Computed values

formula, space group, system, experiment, method, remark, result
Sr5Bi3, P63/mcm, "lead incorporated on the bismuth sublattice, 1/12 substitution", -, hybrid DFT (HSE06), -, ΔE_sub 0.9 eV
KAg3F6, Cmmm, -, -, DFT (r2SCAN), -, E_f -1.6 eV/atom
Ga4SiGeSe2, I-4, -, -, DFT (PBEsol), -, atomic volume 24 Å³/atom
La2Sn2O7, Fd-3m, "H substituting for O (next to 4 La), 1 in 28", "undoped La2Sn2O7 (pyrochlore, Fd-3m): band gap 4.5 eV", hybrid DFT (HSE06), -, calculated largest energy gap near the Fermi level 4.276 eV; calculated ε(lowest unoccupied) − ε(highest occupied) 0.000 eV
Sc4CoCu3, P4/mmm, -, -, DFT (PBEsol), -, average DOS within approximately ±0.4 eV of the Fermi level 0.773 states/eV per atom; spin polarization P close to the Fermi level -0.75 %; maximum local spin moment 0.539 μ_B
AlB2-type vanadium diboride, -, "nickel incorporated on the vanadium sublattice, 1/8 substitution", -, hybrid DFT (HSE06), -, average DOS within approximately ±0.4 eV of the Fermi level 0.265 states/eV per atom
Ba2SnBi2, Cmc21, "(100) surface, slab thickness = 9.4 Å", -, DFT (r2SCAN), -, EA 2.4 eV
La4PdAg3, P4/mmm, "(110) surface, slab thickness = 5.3 Å", -, DFT (r2SCAN), -, mean distance to the closest neighbouring atom 2.979 Å; film thickness t from the outermost nuclear positions 2.946 Å; shortest nearest-neighbor distance 2.841 Å
scandium orthoaluminate (ScAlO3), -, "slab model of the (010) surface, about 8 Å thick, orientation given in the ordered crystal's axes, with yttrium in place of the outermost scandium", -, DFT-LDA, -, EA 1.5 eV
Sc2ZrGa2, P4/mbm, "(101) surface, slab thickness = 12.3 Å", -, PET-OMAD-S (machine-learned potential), "doubtful: the cells may differ in a second way, such as a distortion that only some of them made, so their differences needn't come from the stated change", E_surf 1.4 J/m^2
CaZn2AlSi, Imm2, -, -, DFT (r2SCAN), -, average DOS within approximately ±0.2 eV of the Fermi level 0.194 states/eV per atom
Zr3CoBi, P21/m, -, -, DFT (PBEsol), -, E_f -0.4 eV/atom
Ba3AuAg3, -, "slab model of the (100) surface, about 11 Å thick, orientation given in the ordered crystal's axes, with zinc in place of the outermost silver", -, DFT (PBEsol), -, E_vac − EF 2.4 eV
Nb3Au2, I4/mmm, -, -, DFT (r2SCAN), -, average DOS within approximately ±0.4 eV of the Fermi level 0.618 states/eV per atom
Mg2ZrTiO6, P4mm, "tantalum incorporated on the titanium sublattice, 1/4 substitution", -, DFT-LDA, doubtful, total magnetization of the cell 0.111 μ_B; maximum local spin moment 0.033 μ_B
LaPuBr6, P-3, -, -, PET-OMat-S (machine-learned potential), -, aggregate shear-wave velocity VS 1.541 km s⁻¹; Debye temperature from elastic wave velocities 162.2 K